First-principles data

r²SCAN gives the (001) surface of Ti2Ag [I4/mmm, #139] a surface energy per unit area of 1.42 J/m2.